At the PBEsol ΔSCF on HSE06 geometries level, an N atom (bonded to 1 H at 1.03 Å and 3 Si at 1.91 to 1.95 Å; bonded to the added H; 0.8 Å into the 4H-SiC from the interface at the C face (000-1) of 4H-SiC) at interstitial H (charge +1; 0.2 Å into the amorphous SiO2 from the interface at the C face (000-1) of 4H-SiC) in a stack of nitrided SiO2 on the 4H-SiC{0001} faces (remark: atoms' shifts narrowly missed their lab check; one small model of the interface) shows a N 1s core-electron binding energy (CEBE) from the 4H-SiC VBM, with one-line calibration to experiment of 399.56 eV. According to PBEsol ΔSCF on r2SCAN+rVV10 geometries, an N atom (bonded to 2 H and N; accepting an H bond from N, donating an H bond to O) of intact adsorbed N2H4 on amine-functionalized monoclinic HfO2(001) bearing 3.8 bridging NH2 and 3.8 bridging OH groups per square nanometer (adsorption density 0.95 nm⁻²) (remark: its lab check passed, but had no case like this; the surface is metastable, as it has a lower form) has a N 1s binding energy (referenced to the vacuum level of the adsorbate-free surface, calibrated to one measured line) of 404.96 eV. According to HSE06 ΔSCF on r2SCAN+rVV10 geometries, an N atom (in a molecule with no bond to the surface; bonded to 3 C; one of 2 alike) of intact adsorbed 1,3-dimethylimidazol-2-ylidene on low-cristobalite SiO2 (101) facet carrying trimethylsilyloxy groups at 2.4/nm² and OH at 2.4/nm² (adsorption density 0.61 nm⁻²) (remark: its lab check passed, but had no case like this; one of several forms of this termination) has a N 1s binding energy (referenced to the vacuum level of the adsorbate-free surface, calibrated to one measured line) of 405.95 eV. According to RPBE ΔSCF on r2SCAN+rVV10 geometries, a surface N atom (bonded to H and 3 Ti, and to Al of the adsorbate; 0.2 Å above the adsorbate-free surface's top heavy atom) beside the adsorbed product of the step N-H* + AlMe3 → N-AlMe2* + CH4 on NH-terminated TiN(111) (1 ML of NH on the sites of the next N layer) (adsorption density 1.08 nm⁻²) (remark: its lab check passed, but had no case like this; an idealized termination; the product may have lower forms) has an EB(N 1s) (EF = 0, calibrated to one experimental line) of 397.08 eV and a ΔBE(N 1s) vs. the substrate peak of -0.14 eV. At the HSE06 ΔSCF on r2SCAN+rVV10 geometries level, a surface N atom (bonded to 3 Si, and to Si of the adsorbate; 1.5 Å below the adsorbate-free surface's top heavy atom) beside reacted Si2Cl6 (split into Cl4Si2 (on N and Si) and 2 × Cl (on Si)) on pristine (0001) facet of β-phase Si3N4 (adsorption density 0.67 nm⁻²) (remark: its lab check passed, but had no case like this; the surface is metastable, as it has a lower form; other products may be lower) shows a N 1s binding energy (referenced to the vacuum level of the adsorbate-free surface, calibrated to one measured line) of 403.96 eV and a ΔBE(N 1s) vs. the substrate peak of 1.30 eV. According to HSE06 ΔSCF on r2SCAN+rVV10 geometries, an N atom (in C9H17HfN2; bonded to 2 C and Hf, and to Al of the surface; one of 2 alike) of reacted HfCp(NMe2)3 (split into C9H17HfN2 (on Al and N) and C2H6N (on Al)) on bare AlN(10-10) (coverage 0.59 per nm²) (remark: its lab check passed, but had no case like this; other products may be lower) has a N 1s binding energy (referenced to the vacuum level of the adsorbate-free surface, calibrated to one measured line) of 403.77 eV and a ΔBE(N 1s) vs. the substrate peak of 2.65 eV. According to PBEsol ΔSCF on r2SCAN+rVV10 geometries, an N atom (in C12H29N3Ta; bonded to 2 C and Ta; one of 2 alike) of the adsorbed product of the step O-H* + Ta(NtBu)(NEt2)3 → O-Ta(NtBu)(NEt2)2* + HNEt2 on hydroxylated hexagonal La2O3(0001) surface at a coverage of 10.0 OH nm⁻² (adsorption density 0.83 nm⁻²) (remark: its lab check passed, but had no case like this; one of several forms of this termination; the surface is metastable, as it has a lower form; the product may have lower forms; a little less sure, as it converged slowly) has a N 1s binding energy (referenced to the vacuum level of the adsorbate-free surface, calibrated to one measured line) of 401.40 eV. At the HSE06 ΔSCF on r2SCAN+rVV10 geometries level, an N atom (in C6H16NSi; bonded to 2 C and Si) of reacted SiH3(NiPr2) (split into C6H16NSi (on O) and H (on Zn)) on hydroxylated wurtzite ZnO(0001), with 5.6 bridging OH per nm² (coverage 0.92 per nm²) (remark: its lab check passed, but had no case like this; the slab has an unscreened polarization field; the slab's own field lowers the top's lines by roughly 0.2 eV against the substrate's; other products may be lower) shows a N 1s binding energy (referenced to the vacuum level of the adsorbate-free surface, calibrated to one measured line) of 401.62 eV. At the r2SCAN ΔSCF on r2SCAN+rVV10 geometries level, an N atom (in C8H25HfN4; bonded to H, 2 C and Hf) of reacted Hf(NMe2)4 (split into C6H18HfN3 (on O) and C2H7N (with H from the slab, with no bond to the surface)) on GaN(10-10), with one OH on each top Ga and one H on each top N (coverage 1.01 per nm²) (remark: its lab check passed, but had no case like this; other products may be lower) shows a N 1s binding energy (referenced to the vacuum level of the adsorbate-free surface, calibrated to one measured line) of 404.46 eV, a ΔBE(N 1s) vs. the substrate peak of 2.29 eV, an initial-state contribution to the N 1s core-level shift relative to the substrate peak of 0.52 eV and a relaxation contribution to the N 1s chemical shift with respect to the substrate peak of 1.77 eV. At the HSE06 ΔSCF on r2SCAN+rVV10 geometries level, an N atom (bonded to 3 Si, and to Zr of the surface) of intact adsorbed trisilylamine on pristine monoclinic ZrO2(-111) (adsorption density 0.75 nm⁻²) (remark: its lab check passed, but had no case like this; at best metastable, as a reacted form is lower) shows a N 1s binding energy (referenced to the vacuum level of the adsorbate-free surface, calibrated to one measured line) of 402.46 eV. At the HSE06 ΔSCF on r2SCAN+rVV10 geometries level, an N atom (in C6H16HfN2; bonded to 2 C and Hf, and to Ga of the surface) of the adsorbed product of the step O-H* + O-Hf(NEtMe)3* → (O)2Hf(NEtMe)2* + HNEtMe (earlier: Hf(NEtMe)4 binds at O-H and loses NEtMe as HNEtMe) on amorphous InGaZnO4 surface with OH at an areal density of 6.9 nm⁻² (adsorption density 0.86 nm⁻²) (remark: its lab check passed, but had no case like this; one small patch, and a learned potential made the glass; the surface is metastable, as it has a lower form; the product may have lower forms) shows a N 1s binding energy (referenced to the vacuum level of the adsorbate-free surface, calibrated to one measured line) of 403.98 eV. At the PBEsol ΔSCF on r2SCAN+rVV10 geometries level, an N atom (in a molecule with no bond to the surface; bonded to 2 C and Mo; one of 2 alike) of intact adsorbed Mo(NtBu)2(NMe2)2 on hydroxylated alpha-phase Al2O3 (0001) with 15.3 × 10¹⁴ bridging OH groups per cm² (adsorption density 0.73 nm⁻²) (remark: its lab check passed, but had no case like this) shows a N 1s binding energy (referenced to the vacuum level of the adsorbate-free surface, calibrated to one measured line) of 402.55 eV.